compound; symmetry; case; theory; result
In2TeSe4; I4/m; at 600 K; r²SCAN+rVV10; "50% quantile of the κL-weighted phonon frequency distribution 32 cm-1; 90% quantile of the κL-weighted phonon frequency distribution 77 cm-1"
BaSr2MoN4; Pmn21; -; DFT-r2SCAN; "band center of the strongest IR absorption 637 cm-1; intensity of the strongest IR band 2571 km/mol; total IR intensity 8401 km/mol; maximum polar LO phonon wavenumber 849 cm-1"